Computed values

Crystal  System  Functional  Remark  Result
α-cristobalite SiO2(101) with 4.9 single silanols per nm²  reaction O-H* + AlMe2Cl → O-AlMeCl* + CH4 (first ligand exchange), 1.63 nm² cell  rev-vdW-DF2//r²SCAN+rVV10  not checked against measurements  ΔE_ads before reaction (negative if bound) -1.27 eV; energy of the separated products relative to the separated reactants -2.61 eV; pre-desorption reaction energy, from separated reactants to adsorbed products -2.75 eV; ΔE_des of the gaseous product 0.14 eV
adsorbate-free Si(001)-(2 × 1)  reaction GeH3SiH3(g) → GeH2SiH3* + H* (dissociative adsorption) at the two atoms of one dimer (bare Si and bare Si), lateral cell size 2.36 nm²  RPBE//r²SCAN+rVV10  not checked against measurements  pre-reaction adsorption energy (negative = energetically favorable) 0.06 eV; product energy relative to the isolated reactants -1.74 eV